Simulation summary

ScTiN2 [Fd-3m] / DFT (r2SCAN) / net spin moment: 0.00 μB/atom
CaRhBeP2 [P4/nmm] / a learned potential, which relaxed it where DFT didn't / MLIP-optimized volume: 16.57 A^3/atom / formation energy after relaxation with a machine-learned potential only: -0.800 eV atom⁻¹ / MLIP hull distance at the MLIP-optimized geometry: 126 meV per atom